First-principles data

- gas-phase dissociation BCl3(SMe2) → BCl3 + Me2S: CCSD(T)//ωB97X-D3(BJ) (remark: not checked against measurements) BDE at 0 K 0.67 eV
- surface reaction CH2NH_ads → CH2_ads + NH_ads on RuAl(100), Al termination: harmonic transition-state theory on rev-vdW-DF2 (remark: this method missed its lab check on barriers) base-10 logarithm of the forward reaction rate constant in s⁻¹ at 200 °C -0.2, base-10 logarithm of the forward reaction rate constant in s⁻¹ at 300 °C 2.3, base-10 logarithm of the forward reaction rate constant in s⁻¹ at 400 °C 4.0, lg(k_rev/s⁻¹) at 300 °C, site-normalised, unit coverages 2.7, log10 of the reactive sticking coefficient at 300 °C -0.6
- a-SiO2 (4.1 OH/nm²), reaction O-H* + Ru(EtCp)2 → O-Ru(EtCp)* + EtCpH (Ru(EtCp)2 = bis(ethylcyclopentadienyl)ruthenium) at a full inhibitor layer of 1,3-dimethylimidazol-2-ylidene (bound by IMe + H* → C5H9N2*; 0.7 per nm²), supercell area of 1.45 nm²: r2SCAN+rVV10 (remark: not checked against measurements; one patch of a glass that a learned potential made; the slab has a lower form) TS energy relative to separated reactants 1.05 eV, activation barrier relative to the adsorbed state 2.06 eV, energy change of reaction from isolated reactants to adsorbed products 0.09 eV, ΔEr for non-interacting reactants going to non-interacting products 1.98 eV
- the aqueous oxidation of the Ge-Ge bond of Ge(GeH3)(OH)2-GeH3 (a cluster model of germanium) by peracetic acid, 3 further explicit waters, etchant at 1 mol/L, multistep oxidation: ωB97M-V/SMD//B3LYP-D4 (remark: this method missed its lab check; the change with temperature is unreliable; ωB97M-V's barriers for Ge and SiGe are far above those from measured etch rates) maximum Gibbs energy rise from the reactants or any minimum to a later transition state at 80 °C 128.1 kJ mol⁻¹, log10(k_Eyring/s⁻¹) per bond at 80 °C with 1 mol/L etchant -6.1
- CaSi2 in R-3m, point defect Si_i, two Si atoms sharing one Si site, pair axis roughly ∥ ⟨010⟩: PBEsol + dilute-defect thermodynamics (remark: not checked against measurements) E_f^eff (300 °C, stoichiometric) 1.78 eV, apparent activation energy of defect formation at 300 °C for a 0.2 at.% Ca excess 2.86 eV, apparent activation energy of defect formation at 300 °C for a 0.2 at.% Si excess 1.36 eV
- bare Cu(111), reaction [C4H9O3P]H* + Hf(NMe2)4 → [C4H9O3P]Hf(NMe2)3* + HNMe2 (Hf(NMe2)4 = tetrakis(dimethylamido)hafnium) at a full inhibitor layer of butylphosphonic acid (bound by BuPO3H2 → PC4H10O3* + ½ H2; 5.4 per nm²), 1.48 nm² cell, gas at 10 Pa: transition-state theory on r2SCAN+rVV10 (remark: not checked against measurements; from a constrained structure, not a true saddle; with estimated vibrations) kB T² d ln k/dT for the reaction from the adsorbed state at 250 °C 2.82 eV, log10 of the prefactor of the reaction from the adsorbed state in s⁻¹ at 250 °C 9.9, log10 k_fwd (k_fwd in s⁻¹, adsorbed reactant) at 250 °C -17.3, log10 of the reactive sticking probability at 250 °C -32.3
- amorphous InGaZnO4 of low density (5.24 g/cm³), O atom (bonded to 2 In and 2 Zn; 3.71 Å from the defect) at interstitial H (charge -1; as a hydroxyl; nearest metals Zn at 2.7 Å, In at 2.8 Å, Ga at 2.8 Å, In at 3.0 Å and Zn at 3.1 Å): HSE06 on r2SCAN geometries (remark: such values missed their lab check; a learned potential made the glass; metals trap two of the electrons, and in HSE06 such forms are almost never as stable as charge +1; includes a lasting rearrangement of the glass) nuclear quadrupole coupling constant C_Q of ¹⁷O 2.35 MHz
- RuO(Me-amd)(ads) on Ru(10-15), Me-amd: N,N'-dimethylacetamidinate: RPBE//rev-vdW-DF2 (remark: the same calculation in rev-vdW-DF2 missed its lab check) E_form (ref. Ru(s), CH4(g), NH3(g), H2O(g), H2(g)) 4.76 eV